DFT results

Within r2SCAN meta-GGA, Cu1 F3 (space group No. 167) is found to have an average volume per atom of 11 Å3/atom.
Within r2SCAN+rVV10, averaged at 300 K, Cu2ZnSnS4 (space group I-4) is found to have an avg. m_h* of 0.82 m_e.
Cd4B6O12S (space group I-43m) (temperature: 300) was studied in Boltzmann equation in r2SCAN, where its mean ratio of phonon line width to phonon frequency at 300 K (DFT-BTE, r2SCAN) equals 1.3 %.
H4 Li1 Ta1 (space group No. 141) (element: H) was studied in PET-MAD, harmonic, on a structure that the potential relaxed and DFT didn't, where its one-dimensional root-mean-square displacement of hydrogen at 298 K (MLIP) equals 0.125 Å.
Within r2SCAN meta-GGA, Ho2O2(CN2) (space group P-3m1) is found to have a crystal density of 6.99 g/cm³ and an energy above the lowest-energy combination of other phases of -70 meV per atom.
Within r2SCAN meta-GGA, Cu2 F2 O1 (space group No. 15) is found to have an average volume per atom of 11 Å3/atom.
Within r2SCAN meta-GGA, Hf9 Li2 Mg4 N14 (space group No. 164) (wavelength: 633, thickness: 10) is found to have a reflectance difference between polarizations at 633 nm of 87 points.
Cs1 Se1 Tl1 (space group No. 186) was studied in r2SCAN, of the electrons alone, at long wavelengths, where its n equals 2.332 and its birefringence magnitude equals 0.235.